Simulation summary

With SCAN, we obtain for ZrPtGe (space group F-43m) a hole effective mass (harmonic mean over directions) of 0.375 m₀, an isotropic shear modulus μ (Hill approximation) of 76.10 GPa, a Hill-averaged Young's modulus of 197.8 GPa, an elastic stiffness constant C$_{11}$ of 249.9 GPa and an elastic stiffness constant C$_{12}$ of 122.2 GPa. Experiment gives ZnO (hexagonal (C6v), P63mc) at ambient pressure an electron mass of 0.28 m_e (single crystal). With RPBE, we obtain for B3 ZnO (at 10 GPa) an effective mass of electrons of 0.14 m₀.